DFT results

We ran r²SCAN on orthorhombic SrCa2H6 (Immm) and found that its formation energy is -0.63 eV/atom. We ran r²SCAN+rVV10 on trigonal HgGeAsBr (P3m1) and found that its formation energy is -0.22 eV/atom. We ran r²SCAN+rVV10 on tetragonal Rb2CaYbBi2 (P-4m2) and found that its formation energy is -0.84 eV/atom. We ran r²SCAN on triclinic AgInCr2O8·2H2O (P-1) and found that its formation energy is -1.43 eV/atom.